{"formula": "Zn(0001) on ZnTiO3(10−14) (ilmenite structure)", "xc": "r²SCAN+rVV10", "vertical distance across the interface [Å]": 1.98}
{"formula": "Au(111) grown on YTaO4(010)", "xc": "r²SCAN+rVV10", "remark": "this method failed a lab check: work of separation", "work of separation (WoS) [J m⁻²]": 0.516}
{"formula": "Pt(100) grown on AlGaN2(010) [wurtzite (10-10)]", "xc": "r²SCAN+rVV10", "remark": "this method failed a lab check: work of separation", "work of separation (WoS) [J m⁻²]": 3.00}
{"formula": "Al(100) grown on Sr3Sn2O7(100)", "xc": "r²SCAN+rVV10", "remark": "this method failed a lab check: work of separation", "work of separation (WoS) [J m⁻²]": 1.08}
{"formula": "VN(100) grown on IrP3(100)", "xc": "r²SCAN+rVV10", "shortest interatomic distance across the interface [Å]": 2.47, "interface dipole [eV]": -1.65}
{"formula": "Ba4As2O(001) grown on CaGe2O5(10-1)", "xc": "r²SCAN+rVV10", "work of separation (WoS) [J m⁻²]": 1.19, "shortest interatomic distance across the interface [Å]": 2.00, "interface dipole [eV]": -2.96}
{"formula": "Au gate electrode on amorphous SiO2", "xc": "DFT (r2SCAN)", "remark": "a learned potential made the glass", "gate electrode EWF [eV]": 4.90, "vacuum work function of the separated metal slab [eV]": 5.15, "W_sep (unrelaxed) [J m⁻²]": 0.06}
{"formula": "SiGe(110)/MgSiN2(100)", "xc": "r²SCAN+rVV10 with HSE06 band edges", "hole barrier from the film into the substrate [eV]": 2.75, "electron barrier from the substrate into the film [eV]": -1.83}
{"formula": "YF3(101) grown on Si(111)", "xc": "r²SCAN+rVV10", "shortest interatomic distance across the interface [Å]": 1.75}
{"formula": "trigonal SiO2(10-10) grown on HfS3(001)", "xc": "r²SCAN+rVV10", "shortest interatomic distance across the interface [Å]": 1.67}
{"formula": "AlInAs2(100) [zincblende (110)]/CuGaSe2(101)", "xc": "r²SCAN+rVV10 with HSE06 band edges", "hole barrier from the film into the substrate [eV]": -0.0249, "electron barrier from the substrate into the film [eV]": 0.00941}
{"formula": "CuMnAs(110) grown on MgCl2(0001), coincidence cell 2", "xc": "r²SCAN+rVV10", "remark": "this method failed a lab check: work of separation", "work of separation (WoS) [J m⁻²]": 0.280}
{"formula": "LaMg(110) grown on HfRu(110)", "xc": "r²SCAN+rVV10", "work of separation (WoS) [J m⁻²]": 2.76, "shortest interatomic distance across the interface [Å]": 2.63, "Φ(film) − Φ(substrate) [eV]": -1.10}
{"formula": "BaZnOS(010)/Na3P(10-11)", "xc": "r²SCAN+rVV10 with HSE06 band edges", "hole barrier from the film into the substrate [eV]": -2.53, "electron barrier from the substrate into the film [eV]": -0.314}
{"formula": "P63/mmc C(0001) on R-3 In6WO12(0001)", "xc": "r²SCAN+rVV10", "shortest interatomic distance across the interface [Å]": 2.93, "interface dipole [eV]": -0.755}
{"formula": "AuZn(100) grown on CaS(100)", "xc": "r²SCAN+rVV10", "remark": "this method failed a lab check: work of separation", "work of separation (WoS) [J m⁻²]": 0.881}
{"formula": "La2SiO5(100) grown on K2HgO2(101), coincidence cell 3", "xc": "r²SCAN+rVV10", "work of separation (WoS) [J m⁻²]": 0.843, "shortest interatomic distance across the interface [Å]": 2.44, "interface dipole [eV]": 1.68}
{"formula": "LuPt gate electrode on amorphous HfO2", "xc": "r²SCAN with HSE06 band edges", "remark": "a learned potential made the glass; doubtful", "hole barrier height [eV]": 4.33}
{"formula": "HfSiS(001) contact on ZnSnP2(100)", "xc": "r²SCAN+rVV10 with HSE06 band edges", "remark": "this method failed a lab check: a barrier's change between two metals on one substrate", "electron barrier height [eV]": 0.825, "hole barrier height [eV]": 0.892}
{"formula": "Pnnm FeAs2(101) on I4mm Pb2ZrTiO6(110) [perovskite (100)]", "xc": "r²SCAN+rVV10", "work of separation (WoS) [J m⁻²]": 1.23, "shortest interatomic distance across the interface [Å]": 1.90, "interface dipole [eV]": 1.46}
{"formula": "CaCl2(010)/CuGaS2(110)", "xc": "r²SCAN+rVV10 with HSE06 band edges", "hole barrier from the film into the substrate [eV]": -2.96, "electron barrier from the substrate into the film [eV]": 1.90}
{"formula": "MoSSe on PtTeS", "xc": "r²SCAN+rVV10 with HSE06 band edges", "electron barrier from the bottom layer into the top layer [eV]": 1.45}
{"formula": "Pm-3m PrCd(110) on Pm-3m NdCd(110)", "xc": "r²SCAN+rVV10", "work of separation (WoS) [J m⁻²]": 2.02, "shortest interatomic distance across the interface [Å]": 3.34, "Φ(film) − Φ(substrate) [eV]": -0.0341}
{"formula": "Au(100) contact on Ba3TiS5(001)", "xc": "r²SCAN+rVV10 with HSE06 band edges", "remark": "this method failed a lab check: a barrier's change between two metals on one substrate", "electron barrier height [eV]": 1.11, "hole barrier height [eV]": 1.10}
{"formula": "Co3Nb on amorphous HfO2", "xc": "r²SCAN with HSE06 band edges", "remark": "a learned potential made the glass; doubtful", "hole barrier height [eV]": 3.75}
{"formula": "Re in Ni at 750 K", "xc": "DFT (r2SCAN)", "grain-boundary segregation free energy ΔG_seg [eV]": -0.084, "minimum segregation energy [eV]": -0.128, "volume change per dissolved impurity atom [Å^3]": 4.38}
{"formula": "CuAu(101)/MgGa2O4(001)", "xc": "r²SCAN+rVV10 with HSE06 band edges", "electron barrier height [eV]": 2.22}
{"formula": "trigonal La2O3(0001)/SrTiO3(100)", "xc": "r²SCAN+rVV10 with HSE06 band edges", "hole barrier from the film into the substrate [eV]": 0.156, "electron barrier from the substrate into the film [eV]": 2.09}
{"formula": "Cu3AsS4(010) grown on tetragonal HfO2(101)", "xc": "r²SCAN+rVV10", "work of separation (WoS) [J m⁻²]": 0.812, "shortest interatomic distance across the interface [Å]": 2.07, "interface dipole [eV]": 0.287}
{"formula": "P63mc MgTe(10-10) on Pca21 HfO2(100)", "xc": "r²SCAN+rVV10", "work of separation (WoS) [J m⁻²]": 0.732, "shortest interatomic distance across the interface [Å]": 2.01, "interface dipole [eV]": 0.775}
{"formula": "V3Sn(111) contact on RbNdO2(0001)", "xc": "r²SCAN+rVV10 with HSE06 band edges", "remark": "this method failed a lab check: a barrier's change between two metals on one substrate; 4f levels left out", "electron barrier height [eV]": 4.05, "hole barrier height [eV]": 0.739}
{"formula": "amorphous Sc0.6Al0.4O1.5/GaN insulator-semiconductor interface", "xc": "r²SCAN with hybrid band edges", "remark": "a learned potential made the glass", "hole barrier from the semiconductor into the insulator [eV]": 1.12}